First-principles data

Within PBEsol, a (110)-oriented cubic SrCaSn surface (F-43m, #216) (16.3 Å thick layer) is found to have a surface energy of 0.6 J/m2.
A Cl atom occupying a S lattice site (Cl_S) (10-fold site) in monoclinic Sr2Bi2O2S3 (C2/m, #12) (1 out of 9) was studied in HSE06, where its calculated widest gap near the Fermi level equals 1.920 eV and its calculated gap between filled and empty levels equals 0.000 eV.
Within r²SCAN+D3(BJ), a (11-20)-oriented rhombohedral VB3 surface (R-3m, #166) (7.3 Å thick layer) is found to have a surface energy of 3.8 J/m2.
Within PBEsol, a (10-10)-oriented trigonal La2Ir surface (P-3m1, #164) (10.9 Å thick layer) is found to have a density of states within about 0.2 eV of the Fermi level of 0.993 states/eV per atom.